* amorphous In-Zn oxide (In:Zn = 5:1), In atom (bonded to 6 O; 3.87 Å from the defect) at an O vacancy with one H 4.1 Å away (charge +1; as H on metal; the missing O was bonded to 4 In; the metals nearest to the vacant site are In at 2.2 Å, In at 2.3 Å, In at 2.5 Å, In at 2.7 Å and Zn at 2.9 Å): LAK on r2SCAN geometries (remark: such values missed their lab check, which had only other elements; a learned potential made the glass; the sign means little, as η is near 1) quadrupole coupling C_Q of ¹¹⁵In -214 MHz
* amorphous In-Ga oxide (In:Ga = 2:1), In atom (bonded to 5 O; 2.62 Å from the defect) at interstitial H (charge +1; as a hydroxyl; nearest metals In at 2.6 Å, Ga at 2.6 Å, In at 2.7 Å, In at 2.8 Å and In at 3.5 Å): r2SCAN meta-GGA (remark: such values missed their lab check, which had only other elements; a learned potential made the glass) quadrupole coupling C_Q of ¹¹⁵In 305 MHz, field-gradient asymmetry η 0.52
* amorphous indium gallium zinc oxide with an atomic ratio of In:Ga:Zn = 3:2:1, In atom (bonded to 6 O at 2.07 to 2.32 Å), pristine, quenched model 6: LAK on r2SCAN geometries (remark: such values missed their lab check, which had only other elements; a learned potential made the glass) quadrupole coupling C_Q of ¹¹⁵In -255 MHz
* amorphous indium-gallium oxide (3:1 In:Ga), In atom (bonded to 5 O; to 6 O without the defect; 2.82 Å from the defect) at interstitial H (charge -1; as a hydroxyl; nearest metals In at 2.4 Å, In at 2.6 Å, In at 2.8 Å, In at 2.8 Å and In at 3.5 Å): LAK on r2SCAN geometries (remark: such values missed their lab check, which had only other elements; a learned potential made the glass; it may ionize in a larger cell; metals trap two of the electrons, and in HSE06 such forms are almost never as stable as charge +1; includes a lasting rearrangement of the glass) quadrupole coupling C_Q of ¹¹⁵In 170 MHz
* amorphous indium gallium zinc oxide with an atomic ratio of In:Ga:Zn = 3:1:1, In atom (bonded to 6 O; 2.66 Å from the defect) at interstitial H (charge +1; as a hydroxyl; nearest metals In at 2.5 Å, Ga at 2.6 Å, In at 2.7 Å, In at 2.7 Å and In at 2.7 Å): LAK on r2SCAN geometries (remark: such values missed their lab check, which had only other elements; a learned potential made the glass) quadrupole coupling C_Q of ¹¹⁵In 153 MHz
* amorphous In-Ga-Zn oxide (In:Ga:Zn = 10:1:1), In atom (bonded to 6 O; 3.37 Å from the defect) at an O vacancy holding one H (charge +1; as H on metal; the missing O was bonded to 4 In; nearest metals In at 2.1 Å, In at 2.1 Å, In at 2.5 Å, In at 2.9 Å and Zn at 3.7 Å): LAK on r2SCAN geometries (remark: such values missed their lab check, which had only other elements; a learned potential made the glass) quadrupole coupling C_Q of ¹¹⁵In -202 MHz
* amorphous indium-zinc oxide (2:1 In:Zn), In atom (with a share of the trapped electrons; neighbours O at 2.19, 2.22, 2.26 and 2.27 Å; nearest metal In at 2.85 Å; 2.15 Å from the defect) at an O vacancy (charge 0; the missing O was bonded to 3 In and 1 Zn; nearest metals In at 2.0 Å, In at 2.1 Å, In at 2.5 Å, Zn at 2.8 Å and In at 3.0 Å): r2SCAN meta-GGA (remark: such values missed their lab check, which had only other elements; a learned potential made the glass; it may ionize in a larger cell; the sign means little, as η is near 1) quadrupole coupling C_Q of ¹¹⁵In 101 MHz, field-gradient asymmetry η 0.76
* amorphous indium-gallium oxide (1:1 In:Ga), In atom (bonded to 6 O at 2.10 to 2.45 Å), pristine, quenched model 5: r2SCAN with semicore states (remark: such values missed their lab check, which had only other elements; a learned potential made the glass; the sign means little, as η is near 1) quadrupole coupling C_Q of ¹¹⁵In -228 MHz